Calculated properties

pristine Ru(0001), reaction Ru(PhEt)(Et-chd) → Ru(PhEt)* + Et-chd* (Ru(PhEt)(Et-chd) = (1-ethyl-1,4-cyclohexadiene)(ethylbenzene)ruthenium) at a full inhibitor layer of bis(dimethylamino)dimethylsilane (bound by SiMe2(NMe2)2 → SiC6H17N2* + ½ H2; 1.9 per nm²), less one molecule per cell,, 1.57 nm² cell | optB88-vdW//r2SCAN+rVV10 (remark: not checked against measurements) | apparent barrier (transition state vs. separated reactants): -0.52 eV | barrier height measured from the adsorbed state: 0.77 eV | transition-state energy difference between the inhibited and uninhibited surfaces (inhibited − uninhibited, each at its best site): 1.30 eV
clean Si(001)-2×1, band of the rock of SiH2 bonded to two Si (mixed with the wag of H bonded to two Si; motion of the slab's own bonds; one mode per cell) at the reacting site after the step Si2H6(g) → Si2H5* + H* (at the two atoms of one dimer (bare Si and bare Si)), 2.4 nm² cell | r2SCAN+rVV10 (remark: not checked against measurements; this method's intensities are noisy on Si and Ge, and weak ones by twofold or more; the product may have lower forms) | out-of-plane IR intensity per cell: 1.1 km/mol
CNC(CH2)NC(ads) on CoSi(100) with Co/Si termination | optB88-vdW//rev-vdW-DF2 (remark: the same calculation in rev-vdW-DF2 missed its lab check) | ΔE_form with CH4, NH3 and H2 gases as the energy reference: 6.49 eV
ZnF2(s) (P42/mnm), etch reaction ZnF2(s) + NH3(g) → ZnF2(NH3)(g) | r2SCAN+rVV10 | net reaction energy per atom removed: 1.87 eV
HfZrO4 (Cmmm), La on Zr's site | DD-RSH-CAM (remark: less sure for a partly filled d or f shell; a lower state may be missing; this method missed its lab check) | acceptor ionization energy (0/-): 1.33 eV | (0/-) acceptor level below the conduction band: 5.12 eV
the gas-phase dissociative electron attachment e⁻ + CH3CHF → CH3CF⁻ + H, parent molecule: 1-fluoroethyl radical | ωB97M-V//ωB97X-D3(BJ) (remark: not checked against measurements) | 0 K thermochemical threshold energy: 3.47 eV
potarite (HgPd), r2SCAN structure | HSE06 hybrid DFT | mean Fermi velocity v_F: 13.4 ×10⁵ m/s
TiN(100) (clean surface), reaction MoO2Cl2 → MoO2Cl* + Cl* at a full inhibitor layer of butylphosphonic acid (bound by BuPO3H2 → PC4H10O3* + ½ H2; 5.6 per nm²), less one molecule per cell,, 1.78 nm² cell, gas at 10 Pa | transition-state theory on optB88-vdW//r2SCAN+rVV10 (remark: not checked against measurements; the adsorbed precursor is ionized, so this holds only at about one per cell; the product can fall back, so it assumes a further step that takes 1 s; with estimated vibrations) | base-10 logarithm of the per-site net rate in s⁻¹ at 250 °C, assuming no competing reactions: -13.4 | base-10 logarithm of the per-site net rate in s⁻¹ at 400 °C, assuming no competing reactions: -13.6 | base-10 logarithm of the per-site net rate in s⁻¹ at 550 °C, assuming no competing reactions: -13.7
tBuNH2 adsorbed on fluorinated α-Al2O3(0001), with 15.3 bridging F per nm², coverage 0.73 per nm², intact | HSE06-D3//r2SCAN+rVV10 (remark: not checked against measurements) | adsorption energy, negative when adsorption is favourable: -0.41 eV
amorphous Ga-Zn-O with Ga:Zn = 1:5, O atom (bonded to 4 Zn; 3.04 Å from the defect) at an O vacancy holding one H (charge +1; as H on metal; the missing O was bonded to 1 Ga and 3 Zn; nearest metals Zn at 1.5 Å, Zn at 2.1 Å, Zn at 2.1 Å, Ga at 2.4 Å and Zn at 3.4 Å) | r2SCAN meta-GGA (remark: such values missed their lab check; a learned potential made the glass) | oxygen-17 quadrupolar coupling C_Q: -3.59 MHz | EFG asymmetry parameter η: 0.53
gas-phase ion-pair formation e⁻ + ZrCp(NH2)2 → ZrCp(NH2)⁺ + NH2⁻ + e⁻ | PBE0-D3(BJ)//ωB97X-D3(BJ) (remark: not checked against measurements) | 0 K thermochemical threshold energy: 9.37 eV
monoclinic HfO2, Ta interstitial, charge +2, spin 1/2, about C1 symmetry, nucleus: Hf with 7 O at 2.11 to 2.24 Å and 1 Ta at 2.76 Å, 2.76 Å from the atom with the most spin | HSE06 hybrid DFT | spin density integrated over the atom's Voronoi cell: 0.177 electrons | s-projected spin magnetization within the atom's PAW sphere: 0.002 electrons | p-orbital spin population in the atom's PAW sphere: 0.006 electrons | atomic d spin population ρ_d (PAW sphere): 0.131 electrons
β-Ga2O3 (C2/m), interstitial Ag, in the growth that favours it most, with chemical potentials relative to the elements of 0 eV for Ag | r2SCAN with HSE06 band edges + a hydrogenic model with r2SCAN's band mass (remark: a lower state may be missing; not checked against measurements) | defect formation energy ΔH_D,q (q = 0, E_F = E_V): 5.62 eV
electron-attachment-induced fragmentation of vapor-phase TaO(NH2)3 into Ta(NH2)3⁻ and neutral O | r2SCAN-D4//ωB97X-D3(BJ) (remark: not checked against measurements) | 0 K thermochemical threshold energy: 8.60 eV
B at the Σ9 (221)[1-10] symmetric tilt grain boundary in fcc Ir, interstitial, 1.13 solute atoms per nm² | LAK + Landauer transport (remark: the same calculation in r2SCAN missed its lab check on pure metals' clean boundaries; may not be converged) | solute-induced increase in specific grain boundary resistance: 0.020 fΩ m² | area-normalized resistance: 0.694 fΩ m² | mean reflection coefficient for electrons: 57.2 % | area-normalized Landauer conductance: 0.8241 ×10¹⁵ S/m²
gas-phase dissociative ionization e⁻ + SiMe2Et → SiMeEt + CH3⁺ + 2 e⁻ | CCSD(T)//ωB97X-D3(BJ) (remark: not checked against measurements) | 0 K thermochemical threshold energy: 12.44 eV